{"compound": "In3AlN2As2", "space_group": "Cm", "method": "r2SCAN", "average volume per atom [A^3/atom]": 19.7}
{"compound": "V3WB8", "space_group": "P6/mmm", "method": "r2SCAN", "average volume per atom [A^3/atom]": 8.0}
{"compound": "HfNb2Ge", "space_group": "Cmcm", "method": "r2SCAN", "average volume per atom [A^3/atom]": 18.2}
{"compound": "Cd2OSe", "space_group": "Cmc2_1", "method": "PET-OMat-S (machine-learned potential)", "average volume per atom [A^3/atom]": 21.3}
{"compound": "Cs2CuNbS4", "space_group": "Fddd", "method": "r2SCAN", "average volume per atom [A^3/atom]": 31.3}
{"compound": "Sc2Fe2CSn2", "space_group": "C2/m", "method": "r2SCAN+rVV10", "average volume per atom [A^3/atom]": 17.0}
{"compound": "orthorhombic KCN", "space_group": "Pmmn", "method": "r2SCAN", "average volume per atom [A^3/atom]": 22.6}
{"compound": "Ti8FeCoRh2", "space_group": "I4/mmm", "method": "SevenNet-0 (machine-learned potential)", "average volume per atom [A^3/atom]": 15.0}